Simulation summary

formula & symmetry & case & functional & result \\
\hline
Pb$_{4}$Sn$_{2}$VSbO$_{13}$ & P2$_{1}$, monoclinic & - & r2SCANh & formation energy -1.7 eV/atom \\
Bi3PdGe2Sb3O18 & P312 & - & DFT-HSE06 & calculated least direct gap 2.49 eV \\
NaAgSiS3 & Cc & - & revTPSS & calculated least direct gap 2.67 eV \\
Co$_{3}$TiO$_{8}$ & P2$_{1}$/c, monoclinic & double counting: fixed, bands: r2scan, kelvin: 600 & r2SCAN+DMFT at 600 K with a fixed double counting & resistivity's change with a tenth of the assumed scattering rate 25 %; paramagnet's electronic thermal conductivity at 600 K by DMFT 3.0 W/(m K) \\